Calculated properties

[r²SCAN+rVV10] C16H10ClNO2 in P-1: formation energy = -0.10 eV per atom
[r²SCAN] potassium hexafluororhenate(IV) in P-3m1: formation energy = -2.77 eV per atom
[r²SCAN] NaW2O5(AsO4) in P212121: formation energy = -2.06 eV per atom
[r²SCAN] CaMg14Si in Amm2: formation energy = 0.01 eV per atom